Computed values

At the transition-state theory on optB88-vdW//r²SCAN+rVV10 level, trichloro(cyclopentadienyl)hafnium adsorbed on a full inhibitor layer of aniline (bound by aniline → C6H6N* + ½ H2; 2.0 per nm²) on W(110) (clean surface) (1.48 nm² cell) (remark: not checked against measurements; the adsorbed precursor has a lower state, perhaps behind a barrier; with estimated vibrations) shows an Arrhenius desorption activation energy of the intact molecule at 250 °C of 0.75 eV, a log10 k_des (k_des in s⁻¹) for desorption of the intact molecule at 150 °C of 9.7, a log10 k_des (k_des in s⁻¹) for desorption of the intact molecule at 250 °C of 11.5 and a log10 k_des (k_des in s⁻¹) for desorption of the intact molecule at 350 °C of 12.6.

According to transition-state theory on r²SCAN+rVV10, MoCl5 adsorbed on a full inhibitor layer of HCOOH (bound by HCOOH + OH* → CHO2* + H2O; 4.1 per nm²), less one molecule per cell, on OH-terminated amorphous SiO2 (4.1 OH nm⁻²) (1.45 nm² cell) (remark: not checked against measurements; one patch of a glass that a learned potential made; the slab has a lower form; with estimated vibrations) has an Arrhenius desorption activation energy of the intact molecule at 400 °C of 0.97 eV, a log₁₀ of the Arrhenius prefactor for desorption of the intact molecule, in s⁻¹, at 400 °C of 18.1, a log10 k_des (k_des in s⁻¹) for desorption of the intact molecule at 250 °C of 8.7, a log10 k_des (k_des in s⁻¹) for desorption of the intact molecule at 400 °C of 10.8 and a log10 k_des (k_des in s⁻¹) for desorption of the intact molecule at 550 °C of 12.1.

According to transition-state theory on r²SCAN+rVV10, RuO4 adsorbed on a full inhibitor layer of trichloro(propyl)silane (bound by Si(nPr)Cl3 + H* → SiC3H7Cl2* + HCl; 2.6 per nm²) on amorphous Si3N4 with 4.3 NH2 and 4.3 NH per nm² (1.16 nm² cell) (remark: not checked against measurements; one patch of a glass that a learned potential made; the slab has a lower form; with estimated vibrations) has an Arrhenius desorption activation energy of the intact molecule at 250 °C of 0.34 eV, a log₁₀ of the Arrhenius prefactor for desorption of the intact molecule, in s⁻¹, at 250 °C of 15.4, a log10 k_des (k_des in s⁻¹) for desorption of the intact molecule at 150 °C of 11.3, a log10 k_des (k_des in s⁻¹) for desorption of the intact molecule at 250 °C of 12.1 and a log10 k_des (k_des in s⁻¹) for desorption of the intact molecule at 350 °C of 12.7.